## reaction Mo(PhEt)2* → Mo(cyclo[C(CHCH3)CHCHCHCHCH])(PhEt)* + H* on Mo(110) precovered with 4.6 CN per nm², 1.75 nm² cell, PhEt: ethylbenzene
RPBE//rev-vdW-DF2 results
remark: any barrier to entering the layer is left out
energy of the transition state relative to the gas-phase reactant: 1.80 eV

## CH2OH(a) → CHOH(a) + H(a) on the Si-terminated (10-12) face of NbSi2
harmonic transition-state theory on rev-vdW-DF2 results
remark: this method missed its lab check on barriers; the surface itself rearranges
log10 of the backward rate constant in s⁻¹ (300 °C, per site at unit coverages): 6.8

## gas-phase dissociative electron attachment e⁻ + Zr(OEt)3 → Zr(OEt)2 + OEt⁻
PBE0-D3(BJ)//ωB97X-D3(BJ) results
remark: not checked against measurements; a ground state's spin is unsure
thermochemical threshold energy at 0 K: 3.56 eV

## the gas-phase dissociation BMe(AsH3)⁻ → B(AsH3) + CH3⁻
ωB97M-V//ωB97X-D3(BJ) results
remark: not checked against measurements; the ion is at best metastable
dissociation energy at 0 K: 3.82 eV

## amorphous Ga-Zn oxide (Ga:Zn = 1:2), O atom (neighbours Ga at 1.84 Å (which has 4 O), Zn at 1.96 Å (4 O), Zn at 2.01 Å (4 O); H at 2.17 Å; 2.17 Å from the defect) at interstitial H (charge 0; as H on metal; nearest metals Zn at 1.8 Å, Zn at 2.3 Å, Zn at 2.4 Å, Ga at 2.7 Å and Ga at 2.8 Å)
LAK on r²SCAN geometries results
remark: a learned potential made the glass; the structure isn't a minimum in HSE06; this form is never the stable one in HSE06
isotropic ¹⁷O hyperfine coupling: -71.0 MHz
principal ¹⁷O hyperfine value (smallest in size): -37.0 MHz
principal ¹⁷O hyperfine value (middle in size): -38.0 MHz
principal ¹⁷O hyperfine value (largest in size): -137 MHz

## p-OSG (SiCOH) with 2 CH3 per 3 Si (cell composition Si27C18O45H54), reaction Si-O + HCl → Si-Cl + H-O of one molecule with one Si-O bond, at one 1.64 Å bond picked for a low transition state, with the attacked Si bonded to 3 O and 1 C, and the leaving O to 2 Si at an angle of 133° to the bond
PBE0-D3(BJ) on r²SCAN+rVV10 geometries results
remark: the glass is a bond-switching model; a higher saddle may lie on the way
calculated gap of the cell at Γ (at the transition state): 7.06 eV

## tantalum ruthenium boride TaRuB (Pmma, #51), r2SCAN structure, axes b < c < a
r²SCAN+SOC results
product ρλ of resistivity and mean free path (constant mean free path, along a): 22.4 ×10⁻¹⁶ Ω m²
product ρλ of resistivity and mean free path (constant mean free path, along b): 6.40 ×10⁻¹⁶ Ω m²
product ρλ of resistivity and mean free path (constant mean free path, along c): 72.0 ×10⁻¹⁶ Ω m²
product ρλ of resistivity and mean free path (constant mean free path, from the conductivity's mean over directions): 14.0 ×10⁻¹⁶ Ω m²

## the gas-phase ligand exchange TaF5 + Al(CH3)3 → Ta(CH3)F4 + Al(CH3)2F
PBE0-D3(BJ)//ωB97X-D3(BJ) results
remark: not checked against measurements
reaction enthalpy at 298 K: -35.0 kJ/mol

## densified amorphous SiO2, one H2O molecule, at one cell's lowest site, centred 2.06 Å from the nearest atom of the undisturbed glass, closest contact H to O 1.47 Å, at rest
r²SCAN+rVV10 results
remark: the glass is a bond-switching model
harmonic wavenumber of the guest with the glass held still (highest mode): 3340 cm-1
harmonic wavenumber of the guest with the glass held still (2nd highest mode): 3060 cm-1
harmonic wavenumber of the guest with the glass held still (3rd highest mode): 1580 cm-1
harmonic wavenumber of the guest with the glass held still (4th highest mode): 1030 cm-1
harmonic wavenumber of the guest with the glass held still (5th highest mode): 890 cm-1
harmonic wavenumber of the guest with the glass held still (6th highest mode): 680 cm-1

## non-crystalline InGaZnO4, O atom (bonded to 3 In and 1 Zn; 3.44 Å from the defect) at interstitial H (charge +1; as a hydroxyl; nearest metals Ga at 2.5 Å, In at 2.6 Å, In at 2.7 Å, In at 2.9 Å and Ga at 2.9 Å)
r2SCAN results
remark: such values missed their lab check; a learned potential made the glass; includes a lasting rearrangement of the glass
quadrupole coupling C_Q of ¹⁷O: -1.51 MHz
field-gradient asymmetry η: 0.79

## bare cobalt(0001) versus amorphous SiO2, OH coverage 4.1 nm⁻², initial uptake of dicarbonyl(methylcyclopentadienyl)(nitrosyl)molybdenum with no inhibitor, precursor at 10 Pa
transition-state theory on optB88-vdW//r²SCAN+rVV10 (no better than guessing on published processes) results
remark: r2SCAN+rVV10 missed its lab check on sticking probabilities; first steps on ideal surfaces, not a film's selectivity; one patch of a glass that a learned potential made; the slab has a lower form; this approach missed its lab check on selectivity; uptake on Co(0001) may be too high
log10 of the uptake rate on Co(0001) over that on SiO2 (250 °C): 9.9
log10 of the uptake rate on Co(0001) over that on SiO2 (350 °C): 9.1

## CHC(CF3)O* on Rh(111)
rev-vdW-DF2 results
remark: this method missed its lab check
formation energy (against CH4(g), H2O(g), HF(g) and H2(g)): 4.65 eV

## O vacancy with added 2 H near the interface of HfO2/SiO2 on Si0.75Ge0.25(001) strained to Si, 0.1 Å into the amorphous SiO2 from interface 1, the upper (001) face of Si0.75Ge0.25 against SiO2
r2SCAN results
remark: one site in one model; not checked against measurements
binding energy (positive if bound) relative to 2 separate atoms of interstitial H 6.6 Å into the Si0.75Ge0.25 (Fermi level at the VBM of Si0.75Ge0.25): 2.62 eV
binding energy (positive if bound) relative to 2 separate atoms of interstitial H 6.6 Å into the Si0.75Ge0.25 (Fermi level at mid-gap of Si0.75Ge0.25): 3.19 eV
binding energy (positive if bound) relative to 2 separate atoms of interstitial H 6.6 Å into the Si0.75Ge0.25 (Fermi level at the CBM of Si0.75Ge0.25): 2.66 eV

## beta-Si3N4 (P63/m), interstitial H next to interstitial O, net spin 1 μB at charge -2 and 0 μB at charge -3, in a metastable form at charge -3
HSE06 results
remark: one charge is never the lowest (negative U); the pair isn't bound at some charges
transition level above valence band (-2/-3): 5.64 eV
transition level below conduction band (-2/-3): 0.12 eV

## otherwise H-covered Si(001)-2×1 with rebonded SB steps, reaction SiH3Cl(g) → SiH2Cl* + H* (dissociative adsorption) at two neighbouring rebonded atoms at a step's foot (bare Si and bare Si), 4.73 nm² cell
r²SCAN+rVV10 results
Si-Si distance at the transition state (a bond that the reaction forms): 3.01 Å
H-Si distance at the transition state (a bond that the reaction forms): 2.32 Å
Si-H distance at the transition state (a bond that the reaction breaks): 1.51 Å
lower bound on the transition state's imaginary frequency: 196 cm-1

## amorphous HfO2 with 6.7 OH per nm², reaction MoCl5 → MoCl4* + Cl* at a full inhibitor layer of (dimethylamino)trimethylsilane (bound by SiMe3(NMe2) + H* → SiC3H9* + C2H7N; 2.5 per nm²), 1.19 nm² cell, gas at 10 Pa
transition-state theory on r²SCAN+rVV10 results
remark: not checked against measurements; one patch of a glass that a learned potential made; the product can fall back, so it assumes a further step that takes 1 s; with estimated vibrations
log10 of the net rate per site in s⁻¹, ignoring competing reactions (250 °C): -15.9
log10 of the net rate per site in s⁻¹, ignoring competing reactions (400 °C): -15.4
log10 of the net rate per site in s⁻¹, ignoring competing reactions (550 °C): -15.1

## lone iron atom on a free-standing one-layer 1H-WSe2 membrane with a top-side Se vacancy dimer
RPBE on r²SCAN+rVV10 geometries results
remark: not checked against measurements
barrier to pass through the sheet from where it lands (from above): 2.68 eV
barrier to pass through the sheet from where it lands (from below): 0.31 eV

## (100)-oriented 180° domain wall in tetragonal BaTiO3, at -0.5% biaxial strain across the polar axis
r²SCAN+rVV10 results
mean bond length of Ti (inside a domain): 2.002 Å
mean bond length of Ba (inside a domain): 2.827 Å
mean bond length of Ti (at the wall): 2.002 Å
mean bond length of Ba (at the wall): 2.827 Å
mean bond length of Ba (at the moving wall's transition state): 2.828 Å
mean bond length of Ti (at the moving wall's transition state): 1.999 Å

## coincidence interface of Si-terminated CoSi2(111) with Al-terminated α-Al2O3(0001), matched at 7:4 surface cells, rotated by 19.1°, Al2O3 strained by 4.5% and 4.5%
RPBE results
remark: not checked against measurements; an idealized interface; the partner is strained, as a thick film wouldn't be
work of cleaving inside the CoSi2, leaving its interfacial layer attached: 2.52 J/m²

## lone nickel atom on a free-standing one-layer 1H-WSe2 membrane with a top-side Se vacancy dimer
rev-vdW-DF2 on r²SCAN+rVV10 geometries results
remark: the same calculation in r2SCAN+rVV10 missed its lab check
binding energy (at its deepest site, against the free atom, positive if bound): 4.60 eV
energy relative to the free atom (at the transition state for passing through): -1.57 eV
energy relative to an adatom on the pristine sheet (at its deepest site): -1.82 eV
energy relative to an adatom on the pristine sheet (at the transition state for passing through): 1.21 eV

## amorphous In-Ga-Zn oxide (In:Ga:Zn = 2:1:1), O atom (bonded to 2 In and 1 Ga at 1.84 to 2.18 Å), defect-free, quenched sample 6
r2SCAN results
remark: such values missed their lab check; a learned potential made the glass
quadrupole coupling C_Q of ¹⁷O: 5.44 MHz
field-gradient asymmetry η: 0.52

## gaseous SnHCl3⁻, doublet, anion of: trichlorohydridotin
ωB97X-D3(BJ) results
Hirshfeld charge on the Sn atom: 0.28 e
Hirshfeld charge on the H atom: -0.12 e
least positive Hirshfeld charge on one Cl atom: -0.39 e
most positive Hirshfeld charge on one Cl atom: -0.38 e
Hirshfeld spin population on the Sn atom: 0.46
Hirshfeld spin population on the H atom: 0.06

## the gas-phase reaction [Mo(OMe)5]2 → 2 Mo(OMe)5
a collision-limit estimate on PBE0-D3(BJ) results
remark: not checked against measurements; a ground state's spin is unsure; at the collision or kT/h limit
log10 of an upper bound on the high-pressure rate constant in s⁻¹ (400 °C): 13.1

## amorphous In-Ga-Zn-O (In:Ga:Zn = 3:2:1), In atom (bonded to 6 O at 2.13 to 2.38 Å), defect-free, quenched sample 2
r2SCAN results
remark: such values missed their lab check, which had only other elements; a learned potential made the glass
quadrupole coupling C_Q of ¹¹⁵In: 158 MHz
field-gradient asymmetry η: 0.65

## EI fragmentation Ir(CO)(PH3) + e⁻ → [PH3]⁺ + Ir(CO) + 2e⁻ (gas phase)
r²SCAN-D4//ωB97X-D3(BJ) results
remark: not checked against measurements
thermochemical threshold energy at 0 K: 11.52 eV

## polar orthorhombic (Pca21) ZrO2 with Gd on 6.25% of the cation sites and compensating vacancies on 1.56% of the O sites, (111) film at +2% biaxial strain, one quasi-random Zr30Gd2O63 cell
LDA results
remark: not checked against measurements
lattice constant a: 5.247 Å
lattice constant b: 5.084 Å
lattice constant c: 5.109 Å

## first transition state in the aqueous cleavage of the Ti-N bond of Ti(OOH)(OH)2-NHTi(OH)3 (a cluster model of titanium nitride in peroxide) by H2O2 (keeping its O-O bond), 3 further explicit waters, etchant at 1 mol/L, a path on which the metal first binds the new group; at this point: Ti-O forms
B3LYP-D4/C-PCM results
Ti-N distance (bond to the leaving group): 2.078 Å
magnitude of the imaginary frequency: 63 cm-1
Ti-O distance (forming bond): 3.161 Å
angle between the forming bond and the bond to the leaving group: 68 degrees

## reaction Al(N(CH3)2)(EtCp)* → Al(EtCp)* + N(CH3)2* on Al/Ir-terminated IrAl(110)
r²SCAN+rVV10//rev-vdW-DF2 results
remark: the same calculation in rev-vdW-DF2 missed its lab check; the barrier may be far too high, as the path may not begin at the reactant's lowest pose
activation barrier from the adsorbed reactant: 1.27 eV

## vacancy-compensated Si-doped rocksalt AlN (Si on 18.8% and vacancies on 6.25% of all cation sites), stress-free, one quasi-random Al36Si9N48 cell
PBEsol results
remark: the same calculation in r2SCAN+rVV10 missed its lab check
energy relative to the wurtzite phase: 239.1 meV per formula unit

## aluminum nitride, Bi dopant on an Al site, neutral defects, 1 × 10²⁰ cm⁻³, directionally averaged
r²SCAN + T-matrix and Boltzmann transport results
remark: this method missed its lab check
reduction of the lattice thermal conductivity at 300 K: 72 %
added thermal resistivity at 300 K: 7.5 m K/kW

## reaction TiF2(OH)(g) + e⁻ → TiF(OH)⁺(g) + F(g) + 2e⁻
PBE0-D3(BJ)//ωB97X-D3(BJ) results
remark: not checked against measurements
thermochemical threshold energy at 0 K: 13.53 eV

## the gas-phase dissociative electron attachment e⁻ + Ti(NMe2)2(OH)2 → Ti(NMe2)2(OH) + OH⁻
PBE0-D3(BJ)//ωB97X-D3(BJ) results
remark: not checked against measurements
thermochemical threshold energy at 0 K: 3.09 eV